* antipolar Pbca HfO2 co-doped with 6.25% La and 3.12% Ce on the cation sublattice and charge-compensated by 1.56% vacancies on the O sublattice, σ = 0, single SQS configuration, Hf29La2CeO63: LDA (remark: not checked against measurements) energy relative to the polar orthorhombic Pca2_1 phase -9.2 meV per formula unit